Ti2InSb3 (space group P-4m2) was studied in HSE06 (remark: doubtful: it includes the strain energy of another functional's geometry), where its ΔH$_f$ equals -0.29 eV per atom. Within PBEsol, Mg$_6$Zn$_2$N (space group P4/mmm) is found to have a lowest optical phonon frequency at Γ (imaginary shown as negative) of 97.47 cm^-1. Within PBEsol, chalcopyrite ZnSnAs$_2$ (space group I$\bar{4}$2d) ((001) in-plane biaxial strain of +1%) is found to have an E(ε) − E(0) of 1.280 meV per atom and a mean in-plane stress σ$_∥$ (positive = tensile) of 0.833 GPa. Within PET-OMat-S (machine-learned potential), Hf$_4$Nb$_4$InSn (space group Cmmm) is found to have an arithmetic mean of the Voigt and Reuss shear moduli of 41.44 GPa, an isotropic Young's modulus in the Voigt–Reuss–Hill (VRH) scheme of 111.7 GPa, a ν$_H$ of 0.348, a polycrystalline longitudinal elastic wave velocity v$_l$ of 4.074 km s⁻¹, a v$_t$ (polycrystal) of 1.967 km s⁻¹ and a Θ$_D$ (elastic) of 240.7 K. Within r2SCAN, Ba$_2$MgPd (space group R3m) is found to have a room-temperature resistivity of 50.6 uOhm cm. Li$_2$CdI$_4$ (space group P$\bar{4}$2m) ((001) in-plane biaxial strain of +1.2%) was studied in LDA, where its lowest optical phonon frequency at Γ (imaginary shown as negative) equals 38.27 cm^-1, its average ε$_∞$ equals 4.137, its directionally averaged long-wavelength refractive index equals 2.034 and its optical birefringence (extraordinary minus ordinary) equals -0.019. SrSnO$_3$ (space group Imma) (+0.75% [010]/[100] shear strain) was studied in PBEsol, where its lowest optical phonon frequency at Γ (imaginary shown as negative) equals 78.68 cm^-1, its average ε$_∞$ equals 4.470 and its directionally averaged long-wavelength refractive index equals 2.114. Within PET-OMat-S (machine-learned potential), BaAu2Ga2 (space group I4/mmm) is found to have a ΔH$_f$ of -0.57 eV per atom. AuGaTe2 (space group P1) (+0.5% biaxial strain in the (001) plane) was studied in rVV10, where its E(ε) − E(0) equals 0.290 meV per atom and its mean in-plane stress σ$_∥$ (positive = tensile) equals 0.303 GPa. Within r²SCAN+D3(BJ)-ATM+SOC, Heusler ScCu$_2$In ((001) in-plane biaxial strain of +2%) is found to have a density of states N(E) averaged over approximately E$_F$ ± 0.2 eV of 0.350 states/eV per atom, an average Fermi velocity of 6.133 10⁵ m/s, an E(ε) − E(0) of 5.338 meV per atom and a mean in-plane stress σ$_∥$ (positive = tensile) of 2.631 GPa. epsilon-TaN (space group P$\bar{6}$2m) ((0001) in-plane biaxial strain of +1.6%) was studied in TM, where its density of states N(E) averaged over approximately E$_F$ ± 0.2 eV equals 0.096 states/eV per atom, its E(ε) − E(0) equals 12.00 meV per atom and its mean in-plane stress σ$_∥$ (positive = tensile) equals 10.58 GPa. Within HSE06, Ti$_2$PdTe$_3$Se$_3$ (space group R3) (same cell size and shape as PdPt$_2$Te$_3$Se$_3$) is found to have a calculated E$_{gap}$ of 0.00 eV.